the gas-phase dissociative ionization e⁻ + Sc(NCO)3 → Sc(NCO)2 + NCO⁺ + 2 e⁻ was studied in ωB97M-V//ωB97X-D3(BJ) (remark: not checked against measurements), where its thermochemical threshold at 0 K equals 16.85 eV.
Within r2SCAN-D4//ωB97X-D3(BJ), the ionizing electron collision that splits a free ReO molecule to give O + Re⁺ + 2e (remark: not checked against measurements; a ground state's spin is unsure; lacks the spin-orbit correction) is found to have a thermochemical threshold at 0 K of 12.83 eV.
Within B2GP-PLYP-D3(BJ)//ωB97X-D3(BJ), the gas-phase dissociative electron attachment e⁻ + MnBr → Mn + Br⁻ (remark: not checked against measurements) is found to have a thermochemical threshold at 0 K of -0.38 eV.
Within B2GP-PLYP-D3(BJ)//ωB97X-D3(BJ), Cl⁻ production by DEA to gas-phase Te(SiH3)Cl with Te(SiH3) as the neutral fragment (remark: not checked against measurements) is found to have a thermochemical threshold at 0 K of -1.06 eV.
Within ωB97M-V//ωB97X-D3(BJ), H⁻ production by DEA to gas-phase CH2FCHF with CH2FCF as the neutral fragment (parent molecule: 1,2-difluoroethyl radical) (remark: not checked against measurements) is found to have a thermochemical threshold at 0 K of 2.99 eV.
Within PBE0-D3(BJ)//ωB97X-D3(BJ), the gas-phase dissociative ionization e⁻ + InMe(OEt) → InMe + OEt⁺ (rearranged) + 2 e⁻ (remark: not checked against measurements) is found to have a thermochemical threshold at 0 K of 8.15 eV.
Within r2SCAN-D4//ωB97X-D3(BJ), the gas-phase dissociative electron attachment e⁻ + SnHMe → SnH + CH3⁻ (remark: not checked against measurements) is found to have a thermochemical threshold at 0 K of 2.24 eV.
the gas-phase ion-pair dissociation e⁻ + CF3 → CF2⁺ + F⁻ + e⁻ was studied in B2GP-PLYP-D3(BJ)//ωB97X-D3(BJ) (remark: not checked against measurements), where its thermochemical threshold at 0 K equals 11.56 eV.
Within B2GP-PLYP-D3(BJ)//ωB97X-D3(BJ), the gas-phase DEA channel ZnCl2(PH3) + e⁻ → ZnCl(PH3)⁻ (as loosely bound fragments) + Cl (remark: not checked against measurements) is found to have a thermochemical threshold at 0 K of 2.50 eV.
the appearance of Br⁺ from gaseous CoBr2 under electron impact (co-products: CoBr + 2 e⁻) was studied in PBE0-D3(BJ)//ωB97X-D3(BJ) (remark: not checked against measurements), where its thermochemical threshold at 0 K equals 15.39 eV.
the gas-phase ion-pair dissociation e⁻ + TiBr3 → TiBr2⁺ + Br⁻ + e⁻ was studied in ωB97M-V//ωB97X-D3(BJ) (remark: not checked against measurements), where its thermochemical threshold at 0 K equals 8.43 eV.
Within r2SCAN-D4//ωB97X-D3(BJ), Cl⁻ production by DEA to gas-phase InHCl2 with InHCl as the neutral fragment (remark: not checked against measurements) is found to have a thermochemical threshold at 0 K of 0.29 eV.